Ba<sub>2</sub>Sr<sub>6</sub>Ca(100) in No. 12, 12.6 Å thick layer
functional: HSE06
calculated energy band gap: 0.00 eV

ScNbN<sub>2</sub> in No. 194
functional: HSE06
calculated energy band gap: 0.47 eV

anti-rutile dititanium nitride(110), 6.9 Å thick layer
functional: PBEsol
calculated energy band gap: 0.00 eV

Mn<sub>2</sub>Fe<sub>3</sub>Al<sub>4</sub>(10-10) in No. 164, 3.5 Å thick layer
functional: HISS
calculated energy band gap: 0.00 eV

ScCr<sub>2</sub>Te<sub>4</sub>(001) in No. 12, 12.2 Å thick layer
functional: HSE12s
calculated energy band gap: 0.00 eV

YZn<sub>2</sub>Ga<sub>2</sub>(100) in No. 129, 6.1 Å thick layer
functional: HSE06
calculated energy band gap: 0.00 eV

1T'-tungsten(IV) telluride in No. 11, atomically thin sheet, number of layers: 3
functional: r²SCAN+rVV10
calculated energy band gap: 0.00 eV
measured: WTe2 (1T'): band gap = 0.06 eV (monolayer, film, epitaxial, approximate, spin-orbit gap, STS and ARPES)

HfZrIn2N4 in Imma
functional: HSE06
calculated energy band gap: 0.00 eV

In4Sn4Bi3Sb in P-43m
functional: r2SCAN
calculated energy band gap: 0.00 eV

Y<sub>3</sub>Sc<sub>7</sub>(110) in No. 12, 9.0 Å thick layer
functional: HISS
calculated energy band gap: 0.00 eV

FeCoGaSi in F-43m
functional: HSE06
calculated energy band gap: 0.00 eV

Ga<sub>3</sub>AlN<sub>2</sub>As<sub>2</sub>(010) in No. 8, 8.9 Å thick layer
functional: LDA
calculated energy band gap: 0.30 eV

Ca<sub>2</sub>Pd<sub>6</sub>Si in No. 166
functional: HSE06
calculated energy band gap: 0.00 eV

Cs<sub>2</sub>SnBr<sub>2</sub>Cl<sub>2</sub>I<sub>2</sub> in No. 69
functional: HSE06
calculated energy band gap: 2.18 eV

W<sub>2</sub>Mo<sub>3</sub>S<sub>5</sub>Se<sub>5</sub> in No. 8, atomically thin sheet, number of layers: 2
functional: rVV10
calculated energy band gap: 1.07 eV

Ba2HgO2Br2 in C2/m, (010) surface, 4.2 Å film
functional: HSE06
calculated energy band gap: 4.85 eV

CsFe<sub>2</sub>Se<sub>3</sub>(110) in No. 63, 14.8 Å thick layer
functional: HISS
calculated energy band gap: 0.00 eV

LaNi<sub>2</sub>SnP(100) in No. 129, 4.3 Å thick layer
functional: HSE06
calculated energy band gap: 0.00 eV

C54 TiGe2 in Fddd, (010) surface, 8.5 Å film
functional: PBEsol
calculated energy band gap: 0.00 eV
measured: bulk TiGe2 (Fddd): band gap = 0 eV (metallic, no gap)

ErAgTe<sub>2</sub> in No. 113
functional: r2SCAN
calculated energy band gap: 0.00 eV

SrAuAg(110) in No. 62, 7.9 Å thick layer
functional: r²SCAN+SOC
calculated energy band gap: 0.00 eV

As2OSeS in C2/m
functional: r²SCAN+rVV10
calculated energy band gap: 1.31 eV

Heusler MnRu<sub>2</sub>Ga(110), 8.4 Å thick layer
functional: PBEsol+DMFT
remark: not the ground state
calculated energy band gap: 0.00 eV

La<sub>5</sub>NO<sub>2</sub>Se<sub>4</sub> in No. 12
functional: HSE06
calculated energy band gap: 2.26 eV